compound, space group, case, method, remark, result
Mn₂SSe, P3m1, -, GGA-PBEsol, not the ground state, magnetic moment 2.46 μB/atom
Mg5Zn2O7, C2/m, "neutral O vacancy (next to 5 Mg and 1 Zn), 56-atom cell", r²SCAN, -, mean radial displacement of the defect's first coordination shell (positive outward) -0.016 angstrom; largest displacement magnitude among host-lattice atoms 0.471 angstrom